Simulation summary

With mTASK, we obtain for LuCuSnS3 in P21/m a mean electron effective mass of 0.45 electron masses.
With r2SCAN, we obtain for monoclinic Al3Ga2InAs4Sb2 in #8 a mean electron effective mass of 0.09 electron masses.
Calculations on orthorhombic PdBe2O4 in #65 with LDA yield a mean electron effective mass of 0.63 electron masses.
Calculations on monoclinic Sn2PbTe2Se in #5 with r2SCAN yield a mean electron effective mass of 0.14 electron masses.
Calculations on Li2ThGeS4 in P2/m with PBEsol yield a mean electron effective mass of 0.73 electron masses.
With PBEsol, we obtain for SrAl2O4 in Pnma a mean electron effective mass of 0.66 electron masses.
Calculations on orthorhombic BeCd2Mg2Se5 in #44 with r2SCAN yield a mean electron effective mass of 0.19 electron masses.
Calculations on monoclinic Be2Si2PSb3 in #5 with HSE06 yield a mean electron effective mass of 0.44 electron masses.
With LMBJ, we obtain for monoclinic barium indium oxide in #14 a mean electron effective mass of 0.58 electron masses.
With MS2, we obtain for NbCoSi in F-43m a mean electron effective mass of 0.24 electron masses.
With PBEsol, we obtain for hexagonal PdBaO3 in #194 a mean electron effective mass of 0.96 electron masses.
Calculations on orthorhombic Al3GaTlAs5 in #44 with r2SCAN+rVV10 yield a mean electron effective mass of 0.08 electron masses.
With r2SCAN, we obtain for HfTi2Pt4Bi4 in I-42m a mean electron effective mass of 0.31 electron masses.
With HSE06, we obtain for monoclinic Mg2NaKGe4O10F2 in #12 a mean electron effective mass of 0.44 electron masses.
Calculations on tetragonal NaCl2F in #123 with PBEsol yield a mean electron effective mass of 0.49 electron masses.
With LDA, we obtain for Al2GeTe in I-42d (remark: doubtful) a mean electron effective mass of 0.32 electron masses.
Calculations on monoclinic barium orthothiosilicate in #11 with PBEsol yield a mean electron effective mass of 0.90 electron masses.
With WC, we obtain for KNaCdTe2 in I-4m2 a mean electron effective mass of 0.14 electron masses.
Calculations on tetragonal Sn2BiKO6 in #99 with HSE06 yield a mean electron effective mass of 0.28 electron masses.
Calculations on monoclinic BiLiNa3Cs2As in #6 with r2SCAN yield a mean electron effective mass of 0.13 electron masses.
With r2SCAN, we obtain for orthorhombic Li2NaSb in #38 a mean electron effective mass of 0.22 electron masses.
Calculations on monoclinic In2SeS in #10 with r2SCAN yield a mean electron effective mass of 0.32 electron masses.
Calculations on cubic NaK2P in #216 with mBEEF yield a mean electron effective mass of 0.21 electron masses.
Calculations on orthorhombic ZrLi2Rb2Te4 in #21 with LDA yield a mean electron effective mass of 0.87 electron masses.
Calculations on hexagonal LuYLa2O6 in #187 with PBEsol yield a mean electron effective mass of 0.52 electron masses.
With r2SCAN+D3(BJ)-ATM, we obtain for monoclinic AlLuSi2O7 in #5 a mean electron effective mass of 0.47 electron masses.
With r2SCAN+D4, we obtain for orthorhombic CuCsClBr in #63 a mean electron effective mass of 0.34 electron masses.
With PBEsol, we obtain for rhombohedral Mg3Cd5Se4Te4 in #160 a mean electron effective mass of 0.10 electron masses.
Calculations on monoclinic CdPbBaO2Br2 in #8 with r2SCAN+rVV10 yield a mean electron effective mass of 0.90 electron masses.
Calculations on rhombohedral CaAsS3 in #148 with LDA yield a mean electron effective mass of 0.82 electron masses.
Calculations on rhombohedral ZnCd6S7 in #160 with AM05 yield a mean electron effective mass of 0.13 electron masses.
With rVV10, we obtain for RhGaBr6 in C2 (remark: doubtful) a mean electron effective mass of 2.14 electron masses.